DFT-r2SCAN run on Na2ZnGeO4 (Pc) finished: shear modulus = 30 GPa, Young's modulus = 79 GPa
DFT-r2SCAN run on N5Ti6 (P63/mcm, hexagonal) finished: shear modulus = 154 GPa, Young's modulus = 380 GPa
DFT-r2SCAN run on MoN4Ti4 (I4/m, tetragonal) finished: shear modulus = 177 GPa, Young's modulus = 436 GPa
r2SCAN+rVV10 run on Al2In3S8Tl3 (Cc, monoclinic) finished: shear modulus = 10 GPa, Young's modulus = 28 GPa
r2SCAN+rVV10 run on AgCl6CuRe (R-3, rhombohedral) finished: shear modulus = 10 GPa, Young's modulus = 26 GPa
r2SCAN+rVV10 run on KNaNi2Rh2AlSi3 (P4/nmm) finished: shear modulus = 21 GPa, Young's modulus = 52 GPa
DFT-r2SCAN run on AsBa (P-62m, hexagonal) finished: shear modulus = 18 GPa, Young's modulus = 46 GPa
r2SCAN+rVV10 run on Sc3Zr2Bi3 (P63/mcm) finished: shear modulus = 40.6 GPa, Young's modulus = 105 GPa
DFT-r2SCAN run on KSi7Y6 (Cmcm, orthorhombic) finished: shear modulus = 45 GPa, Young's modulus = 107 GPa
DFT-r2SCAN run on OSr (P-3m1, trigonal) finished: shear modulus = 55 GPa, Young's modulus = 138 GPa; vs experiment: OSr (Fm-3m): shear modulus = 58.7 GPa (300 K, Hill average of single-crystal elastic constants); OSr (cubic, Fm-3m): Young's modulus = 143 GPa (polycrystal, 293 K, isotropic average from single-crystal data)
DFT-r2SCAN run on Mg2ZnBeTe4 (I-4) finished: shear modulus = 21 GPa, Young's modulus = 53 GPa
DFT-r2SCAN run on HgZrO3 (Pnma) finished: shear modulus = 65 GPa, Young's modulus = 172 GPa
DFT-r2SCAN run on Al4Fe3 (C2/m, monoclinic) finished: shear modulus = 90 GPa, Young's modulus = 220 GPa
DFT-r2SCAN run on CaFe3Ga2 (P6/mmm, hexagonal) finished: shear modulus = 49 GPa, Young's modulus = 125 GPa
DFT-r2SCAN run on Ni5Pt3 (R-3m, rhombohedral) finished: shear modulus = 104 GPa, Young's modulus = 270 GPa
DFT-r2SCAN run on Cu6O8Pt (C2/m, monoclinic) finished: shear modulus = 29 GPa, Young's modulus = 78 GPa
DFT-r2SCAN run on AsGa3In4O13 (R-3, rhombohedral) finished: shear modulus = 50 GPa, Young's modulus = 130 GPa
r2SCAN+U run on Al2O6W (Pbcn, orthorhombic) finished: shear modulus = 133 GPa, Young's modulus = 336 GPa
DFT-r2SCAN run on BaGe4O9 (P321, trigonal) finished: shear modulus = 49 GPa, Young's modulus = 126 GPa
DFT-r2SCAN run on Ca5Mn2N6 (Pm, monoclinic) finished: shear modulus = 36 GPa, Young's modulus = 94 GPa
DFT-r2SCAN run on Ti2C (I41/amd) finished: shear modulus = 113 GPa, Young's modulus = 278 GPa
DFT-r2SCAN run on CoRuTe4 (P21/c, monoclinic) finished: shear modulus = 60 GPa, Young's modulus = 146 GPa
DFT-r2SCAN run on O12V5 (Pmmn, orthorhombic) finished: shear modulus = 34 GPa, Young's modulus = 86 GPa
DFT-r2SCAN run on SnTe2 (P-3m1, trigonal) finished: shear modulus = 11 GPa, Young's modulus = 29 GPa
r2SCAN+U run on Ca33GeMn4O38 (R3, rhombohedral) finished: shear modulus = 74 GPa, Young's modulus = 182 GPa
DFT-r2SCAN run on P2Se4Si2Zn3 (I-42d, tetragonal) finished: shear modulus = 38 GPa, Young's modulus = 94 GPa
r2SCAN+U+rVV10 run on FO2V (C2/c, monoclinic) finished: shear modulus = 27 GPa, Young's modulus = 64 GPa
r2SCAN+rVV10 run on InMgO5P (Pnma, orthorhombic) finished: shear modulus = 53 GPa, Young's modulus = 139 GPa
DFT-r2SCAN run on CsCa4Nb5WO20 (P-1) finished: shear modulus = 34 GPa, Young's modulus = 84 GPa
DFT-r2SCAN run on ordered Ta0.8Nb0.2C (R-3m, rhombohedral) finished: shear modulus = 202 GPa, Young's modulus = 504 GPa
DFT-r2SCAN run on Mg2Ni2Zn (I4/mmm, tetragonal) finished: shear modulus = 40 GPa, Young's modulus = 104 GPa
DFT-r2SCAN run on B4Cd2Ti3 (P-3m1, trigonal) finished: shear modulus = 83 GPa, Young's modulus = 210 GPa